Mg2Ge (Pnma), +0.8% biaxial strain in the (001) plane / GGA-PBEsol / V/N 20 Å³/atom
ZrMgLi2SeS3 (Pm) / PET-MAD-S 1.6 (machine-learned potential) / V/N 19 Å³/atom
HfV2C2 (Immm) / GGA-PBEsol / V/N 12 Å³/atom
PdRuTi4 (P4/mmm) / r²SCAN / V/N 16 Å³/atom
Pd8Hf (I4/mmm), +2% uniaxial deformation along [001] / PET-OMat-S (machine-learned potential) / V/N 16 Å³/atom
InCuPd2 (P4/mmm), +2% (110) biaxial strain / r²SCAN / V/N 16 Å³/atom
AgPt2Sc3 (P4/mmm) / r²SCAN / V/N 19 Å³/atom
TiV5 (P-3m1) / GGA-PBEsol / V/N 14 Å³/atom
PtSSe (P3m1) / rev-vdW-DF2 / V/N 19 Å³/atom
SrMgAg2In2 (P-3m1), +1% biaxial strain in the (0001) plane / GGA-PBEsol / V/N 24 Å³/atom
Ti2KCsO12I2 (C2), +1.6% (001) biaxial strain / r²SCAN / V/N 17 Å³/atom
AuAgNa2Se2 (P-6m2) / PET-OMat-S (machine-learned potential) / V/N 24 Å³/atom
Li5Ge (R32) / HSE06 / V/N 16 Å³/atom
AgRh5 (Cmmm) / BEEF-vdW / V/N 15 Å³/atom
Hg3MgS4 (R3m), +0.8% (0001) biaxial strain / GGA-PBEsol / V/N 25 Å³/atom
HfYN2 (R-3m) / mBEEF / V/N 13 Å³/atom